Simulation summary

When the conversion of aqueous [Ni(H2O)6]²⁺ to [Ni(H2NSO3)(H2O)5]⁺ by uptake of H2NSO3⁻ and loss of H2O (ligand, in any protonation state: sulfamate) is calculated with r²SCAN-D4/SMD//B3LYP-D4 with no outer waters (remark: the same calculation in ωB97M-V/SMD missed its lab check; the method's mean absolute error on like measurements is 8.8 log units; a structure keeps a stray imaginary mode), the common logarithm of the equilibrium binding constant at 25 °C is 4.9.

When the ligand-exchange equilibrium [Cd(H2O)7]²⁺ + C2H3N3 ⇌ [Cd(C2H3N3)(H2O)5]²⁺ + 2 H2O in water (ligand, in any protonation state: 1,2,4-triazole) is calculated with PBE0-D3(BJ)/SMD//B3LYP-D4 with 12 explicit outer waters (remark: the same calculation in ωB97M-V/SMD missed its lab check; the method's mean absolute error on like measurements is 2.2 log units), the common logarithm of the equilibrium binding constant at 25 °C is 5.1.

We ran ωB97M-V/SMD//B3LYP-D4 with no outer waters on the aqueous equilibrium [Ni(H2O)6]²⁺ + H2P2O7²⁻ ⇌ [Ni(H2P2O7)(H2O)5] + H2O (ligand, in any protonation state: pyrophosphate) (remark: this method missed its lab check; the method's mean absolute error on like measurements is 8.1 log units) and found that its common logarithm of the equilibrium binding constant at 25 °C is 11.4 and its standard-state reaction Gibbs free energy (25 °C) is -65.1 kJ/mol.

We ran ωB97M-V/C-PCM//B3LYP-D4 with no outer waters on the reaction [Cu(H2O)6]²⁺ + C2H3N ⇌ [Cu(C2H3N)(H2O)5]²⁺ + H2O in aqueous solution (ligand, in any protonation state: acetonitrile) (remark: the same calculation in ωB97M-V/SMD missed its lab check) and found that its common logarithm of the equilibrium binding constant at 25 °C is -0.3.

When [Ce(H2O)8]³⁺(aq) + HO2⁻(aq) ⇌ [Ce(HO2)(H2O)6]²⁺(aq) + 2 H2O (ligand, in any protonation state: peroxide) is calculated with LC-ωPBE-D3(BJ)/SMD//B3LYP-D4 with no outer waters (remark: the same calculation in ωB97M-V/SMD missed its lab check; the method's mean absolute error on like measurements is 8.8 log units), the common logarithm of the equilibrium binding constant at 25 °C is 14.0.

When the ligand-exchange equilibrium [Pb(H2O)6]²⁺ + C2H7NO ⇌ [Pb(C2H7NO)(H2O)4]²⁺ + 2 H2O in water (ligand, in any protonation state: ethanolamine) is calculated with ωB97M-V/C-PCM//B3LYP-D4 with no outer waters (remark: the same calculation in ωB97M-V/SMD missed its lab check), the common logarithm of the equilibrium binding constant at 25 °C is 8.7.

We ran ωB97M-V/SMD//B3LYP-D4 with no outer waters on the aqueous-phase conversion of [Y(H2O)8]³⁺ to [YCl(H2O)7]²⁺ by coordination of Cl⁻ and loss of H2O (remark: this method missed its lab check; the method's mean absolute error on like measurements is 8.1 log units) and found that its common logarithm of the equilibrium binding constant at 25 °C is 5.7 and its standard-state reaction Gibbs free energy (25 °C) is -32.7 kJ/mol.

When the anation of [Fe(H2O)6]³⁺ by C7H5N2⁻ in aqueous medium to yield [Fe(C7H6N2)(OH)(H2O)4]²⁺ and H2O (ligand, in any protonation state: benzimidazole) is calculated with r²SCAN-D4/SMD//B3LYP-D4 with no outer waters (remark: the same calculation in ωB97M-V/SMD missed its lab check; the method's mean absolute error on like measurements is 8.8 log units), the common logarithm of the equilibrium binding constant at 25 °C is 28.0.

We ran LC-ωPBE-D3(BJ)/SMD//B3LYP-D4 with no outer waters on the aqueous equilibrium [Co(H2O)6]³⁺ + NO3⁻ ⇌ [Co(NO3)(H2O)5]²⁺ + H2O (ligand, in any protonation state: nitrate) (remark: the same calculation in ωB97M-V/SMD missed its lab check; the method's mean absolute error on like measurements is 8.8 log units) and found that its common logarithm of the equilibrium binding constant at 25 °C is 5.3.

When the aqueous complexation equilibrium Cu(H2O)4⁺ + NH3 = Cu(NH3)(H2O)2⁺ + 2 H2O is calculated with ωB97M-V/SMD//B3LYP-D4 with no outer waters (remark: this method missed its lab check; the method's mean absolute error on like measurements is 8.1 log units), the common logarithm of the equilibrium binding constant at 25 °C is 9.1 and the standard-state reaction Gibbs free energy (25 °C) is -51.7 kJ/mol.

When aqueous complex formation ([Cd(NH2OH)(H2O)5]^2+ + NH2OH = [Cd(NH2OH)2(H2O)5]^2+) (ligand, in any protonation state: hydroxylamine) is calculated with PBE0-D3(BJ)/SMD//B3LYP-D4 with 12 explicit outer waters (remark: the same calculation in ωB97M-V/SMD missed its lab check; the method's mean absolute error on like measurements is 2.2 log units), the common logarithm of the equilibrium binding constant at 25 °C is -0.7.

We ran LC-ωPBE-D3(BJ)/SMD//B3LYP-D4 with no outer waters on [InCl(H2O)5]²⁺ + Cl⁻ = [InCl2(H2O)4]⁺ + H2O in aqueous solution (remark: the same calculation in ωB97M-V/SMD missed its lab check; the method's mean absolute error on like measurements is 8.8 log units) and found that its common logarithm of the equilibrium binding constant at 25 °C is 12.7.

We ran ωB97M-V/SMD//B3LYP-D4 with 12 explicit outer waters plus a DLPNO-CCSD(T) correction found without them on the aqueous complexation equilibrium Cu(NH3)(H2O)2⁺ + NH3 = Cu(NH3)2⁺ + 2 H2O (remark: the same calculation in ωB97M-V/SMD missed its lab check; the method's mean absolute error on like measurements is 2.3 log units) and found that its common logarithm of the equilibrium binding constant at 25 °C is 8.1.

When the aqueous equilibrium [Ni(SO4)(H2O)5] + SO4²⁻ ⇌ [Ni(SO4)2(H2O)4]²⁻ + H2O (ligand, in any protonation state: sulfate) is calculated with r²SCAN-D4/SMD//B3LYP-D4 with no outer waters (remark: the same calculation in ωB97M-V/SMD missed its lab check; the method's mean absolute error on like measurements is 8.8 log units), the common logarithm of the equilibrium binding constant at 25 °C is 8.6.

When the aqueous equilibrium [Ni(H2O)6]²⁺ + C3H5NO2S²⁻ ⇌ [Ni(C3H5NO2S)(H2O)3] + 3 H2O (ligand, in any protonation state: L-cysteinate) is calculated with PBE0-D3(BJ)/SMD//B3LYP-D4 with 12 explicit outer waters (remark: the same calculation in ωB97M-V/SMD missed its lab check; the method's mean absolute error on like measurements is 2.2 log units), the common logarithm of the equilibrium binding constant at 25 °C is 17.5.

We ran LC-ωPBE-D3(BJ)/SMD//B3LYP-D4 with no outer waters on the reaction [Zn(H2O)6]²⁺ + CH4N2S ⇌ [Zn(CH4N2S)(H2O)5]²⁺ + H2O in aqueous solution (ligand, in any protonation state: thiourea) (remark: the same calculation in ωB97M-V/SMD missed its lab check; the method's mean absolute error on like measurements is 8.8 log units) and found that its common logarithm of the equilibrium binding constant at 25 °C is 0.8.

We ran PBE0-D3(BJ)/SMD//B3LYP-D4 with 12 explicit outer waters on the anation of [Bi(H2O)8]³⁺ by H2PO4⁻ in aqueous medium to yield [Bi(H2PO4)(H2O)7]²⁺ and H2O (ligand, in any protonation state: phosphate) (remark: the same calculation in ωB97M-V/SMD missed its lab check; the method's mean absolute error on like measurements is 2.2 log units) and found that its common logarithm of the equilibrium binding constant at 25 °C is 2.8.

When the aqueous equilibrium [Zn(H2O)6]²⁺ + C4H4NO2⁻ ⇌ [Zn(C4H4NO2)(H2O)5]⁺ + H2O (ligand, in any protonation state: succinimidate) is calculated with LC-ωPBE-D3(BJ)/SMD//B3LYP-D4 with no outer waters (remark: the same calculation in ωB97M-V/SMD missed its lab check; the method's mean absolute error on like measurements is 8.8 log units), the common logarithm of the equilibrium binding constant at 25 °C is 10.5.

When ligand substitution in water (C2O4²⁻ + [Co(H2O)6]³⁺ ⇌ [Co(C2O4)(H2O)4]⁺ + 2 H2O) (ligand, in any protonation state: oxalate) is calculated with ωB97M-V/SMD//B3LYP-D4 with 12 explicit outer waters (remark: this method missed its lab check; the method's mean absolute error on like measurements is 1.8 log units), the common logarithm of the equilibrium binding constant at 25 °C is 14.0 and the standard-state reaction Gibbs free energy (25 °C) is -80.0 kJ/mol.

When the aqueous equilibrium [Mn(H2O)6]²⁺ + CH2N5⁻ ⇌ [Mn(CH2N5)(H2O)5]⁺ + H2O (ligand, in any protonation state: 5-aminotetrazolate) is calculated with ωB97M-V/SMD//B3LYP-D4 with 12 explicit outer waters (remark: this method missed its lab check; the method's mean absolute error on like measurements is 1.8 log units), the common logarithm of the equilibrium binding constant at 25 °C is 3.4 and the standard-state reaction Gibbs free energy (25 °C) is -19.1 kJ/mol.

When the anation of [Ru(H2O)6]³⁺ by C2H2N3⁻ in aqueous medium to yield [Ru(C2H3N3)(OH)(H2O)4]²⁺ and H2O (ligand, in any protonation state: 1,2,3-triazole) is calculated with PBE0-D3(BJ)/SMD//B3LYP-D4 with 12 explicit outer waters (remark: the same calculation in ωB97M-V/SMD missed its lab check; the method's mean absolute error on like measurements is 2.2 log units), the common logarithm of the equilibrium binding constant at 25 °C is 16.2.

When the aqueous equilibrium [Cd(H2O)7]²⁺ + C3H2O4²⁻ ⇌ [Cd(C3H2O4)(H2O)6] + H2O (ligand, in any protonation state: malonate) is calculated with ωB97M-V/C-PCM//B3LYP-D4 with no outer waters (remark: the same calculation in ωB97M-V/SMD missed its lab check), the common logarithm of the equilibrium binding constant at 25 °C is 16.7.

We ran ωB97M-V/SMD//B3LYP-D4 with no outer waters on the aqueous equilibrium [Pt(H2O)4]²⁺ + C3H4N2 ⇌ [Pt(C3H4N2)(H2O)3]²⁺ + H2O (ligand, in any protonation state: imidazole) (remark: this method missed its lab check; the method's mean absolute error on like measurements is 8.1 log units) and found that its common logarithm of the equilibrium binding constant at 25 °C is 15.3 and its standard-state reaction Gibbs free energy (25 °C) is -87.5 kJ/mol.

We ran r²SCAN-D4/SMD//B3LYP-D4 with no outer waters on the complexation reaction [Ba(H2O)9]²⁺ + Cl⁻ → [BaCl(H2O)7]⁺ + 2 H2O in water (remark: the same calculation in ωB97M-V/SMD missed its lab check; the method's mean absolute error on like measurements is 8.8 log units) and found that its common logarithm of the equilibrium binding constant at 25 °C is 4.7.

We ran ωB97M-V/SMD//B3LYP-D4 with 12 explicit outer waters on the formation of [ZnCl3(H2O)]⁻ from [ZnCl2(H2O)2] and Cl⁻ in water with release of H2O (remark: this method missed its lab check; the method's mean absolute error on like measurements is 1.8 log units) and found that its common logarithm of the equilibrium binding constant at 25 °C is -1.7 and its standard-state reaction Gibbs free energy (25 °C) is 9.7 kJ/mol.

We ran r²SCAN-D4/SMD//B3LYP-D4 with 12 explicit outer waters on the conversion of aqueous [Cu(H2O)6]²⁺ to [Cu(C2F3O2)(H2O)5]⁺ by uptake of C2F3O2⁻ and loss of H2O (ligand, in any protonation state: trifluoroacetate) (remark: the same calculation in ωB97M-V/SMD missed its lab check; the method's mean absolute error on like measurements is 1.9 log units) and found that its common logarithm of the equilibrium binding constant at 25 °C is 3.2.

When the aqueous equilibrium [Pt(H2O)4]²⁺ + C2H4NO2⁻ ⇌ [Pt(C2H4NO2)(H2O)2]⁺ + 2 H2O (ligand, in any protonation state: glycinate) is calculated with ωB97M-V/C-PCM//B3LYP-D4 with no outer waters (remark: the same calculation in ωB97M-V/SMD missed its lab check), the common logarithm of the equilibrium binding constant at 25 °C is 39.5.

We ran PBE0-D3(BJ)/SMD//B3LYP-D4 with no outer waters on the reaction [Ru(H2O)6]³⁺ + CH4N2O ⇌ [Ru(CH4N2O)(H2O)5]³⁺ + H2O in aqueous solution (ligand, in any protonation state: urea) (remark: the same calculation in ωB97M-V/SMD missed its lab check; the method's mean absolute error on like measurements is 8.8 log units) and found that its common logarithm of the equilibrium binding constant at 25 °C is 4.2.

We ran LC-ωPBE-D3(BJ)/SMD//B3LYP-D4 with no outer waters on the aqueous equilibrium [Fe(H2O)6]³⁺ + C2H4O7P2⁴⁻ ⇌ [Fe(C2H5O7P2)(OH)(H2O)3]⁻ + 2 H2O (ligand, in any protonation state: 1-hydroxyethane-1,1-diphosphonate) (remark: the same calculation in ωB97M-V/SMD missed its lab check; the method's mean absolute error on like measurements is 8.8 log units) and found that its common logarithm of the equilibrium binding constant at 25 °C is 56.5.

When the reaction [Fe(H2O)6]³⁺ + NH2OH ⇌ [Fe(NH2OH)(H2O)5]³⁺ + H2O in aqueous solution (ligand, in any protonation state: hydroxylamine) is calculated with r²SCAN-D4/SMD//B3LYP-D4 with no outer waters (remark: the same calculation in ωB97M-V/SMD missed its lab check; the method's mean absolute error on like measurements is 8.8 log units), the common logarithm of the equilibrium binding constant at 25 °C is 10.1.

We ran ωB97M-V/SMD//B3LYP-D4 with no outer waters on the reaction [Ce(C2O4)(H2O)6]⁺ + C2O4²⁻ ⇌ [Ce(C2O4)2(H2O)4]⁻ + 2 H2O in aqueous solution (ligand, in any protonation state: oxalate) (remark: this method missed its lab check; the method's mean absolute error on like measurements is 8.1 log units) and found that its common logarithm of the equilibrium binding constant at 25 °C is 10.4 and its standard-state reaction Gibbs free energy (25 °C) is -59.4 kJ/mol.

We ran ωB97M-V/SMD//B3LYP-D4 with 12 explicit outer waters on the aqueous equilibrium [In(H2O)6]³⁺ + C5H10NO2S⁻ ⇌ [In(C5H10NO2S)(H2O)4]²⁺ + 2 H2O (ligand, in any protonation state: L-methioninate) (remark: this method missed its lab check; the method's mean absolute error on like measurements is 1.8 log units) and found that its common logarithm of the equilibrium binding constant at 25 °C is 7.6 and its standard-state reaction Gibbs free energy (25 °C) is -43.6 kJ/mol.